First-principles data

## rhombohedral magnesium scandium gallium oxide (MgScGaO₄) (space group R3m), uniaxial [0001] strain of +1.5%
GGA-PBE results
calculated direct gap E_g,dir: 3.114 eV

## rhombohedral ordered Sn₁.₅Ge₁.₅N₄ (space group R3̄m)
HSE results
calculated band gap: 2.11 eV